Computed values

compound; space group; case; method; remark; equilibrium activation energy of diffusion by vacancies, from its most stable site [eV]
tungsten; Pm3̄n, no. 223; Pt solute; PBEsol on r²SCAN geometries; the same calculation in r2SCAN missed its lab check on differences between solutes; 6.88